Computed values

At the LDA level, ZnAl2S2Se2 (#35) (remark: without LO-TO splitting) shows a highest zone-center phonon of 444 cm-1. At the LDA level, IrRhAl2 (#123) (+2% biaxial strain in (001), no Poisson relaxation) (remark: without LO-TO splitting) shows a highest zone-center phonon of 413 cm-1. At the SevenNet-0+D3(BJ) (machine-learned potential) level, KLaZr2O6 (P4/mmm) (remark: without LO-TO splitting) shows a highest zone-center phonon of 760 cm-1. According to PET-OMAD-S (machine-learned potential), YScAlN3 (P3m1) (-2.4% uniaxial strain along [1-100]) (remark: without LO-TO splitting) has a highest zone-center phonon of 683 cm-1. At the MACE-MPA-0 (machine-learned potential) level, Sc2PBr3 (P4/mmm) (remark: without LO-TO splitting) shows a highest zone-center phonon of 210 cm-1. According to PBEsol, ordered InCl0.5Br0.5 (#166) (remark: without LO-TO splitting) has a highest zone-center phonon of 120 cm-1. According to RPBE, ordered ZnSe0.5Te0.5 (#160) (remark: without LO-TO splitting) has a highest zone-center phonon of 188 cm-1. At the LDA level, MoSeTe (#187) (remark: without LO-TO splitting) shows a highest zone-center phonon of 336 cm-1. At the MACE-MPA-0 (machine-learned potential) level, NaNS2 (#44) (remark: doubtful: it relaxed to a cell whose proportions differ from the given one's by over 8%; without LO-TO splitting) shows a highest zone-center phonon of 860 cm-1. According to PET-OMat-S (machine-learned potential), ordered Hf0.5Ti0.5Si (#47) (remark: without LO-TO splitting) has a highest zone-center phonon of 356 cm-1. According to PBEsol, B2 ScRu (#221) (+1.5% strain applied along the [110] axis) (remark: without LO-TO splitting) has a highest zone-center phonon of 224 cm-1. According to SevenNet-0 (machine-learned potential), CdLaYO4 (#107) (remark: without LO-TO splitting) has a highest zone-center phonon of 649 cm-1. According to MACE-MPA-0 (machine-learned potential), MgGeSn2O6 (R3) (remark: without LO-TO splitting) has a highest zone-center phonon of 598 cm-1. At the LDA level, ordered Sn0.25Si0.75 (#156) (remark: without LO-TO splitting) shows a highest zone-center phonon of 468 cm-1. At the PET-MAD-S 1.6 (machine-learned potential) level, a two-dimensional (2D) nanosheet of ZrS2 (remark: without LO-TO splitting) shows a highest zone-center phonon of 338 cm-1. At the SevenNet-l3i5 (machine-learned potential) level, BaPt2Se3 (#92) (remark: without LO-TO splitting) shows a highest zone-center phonon of 270 cm-1.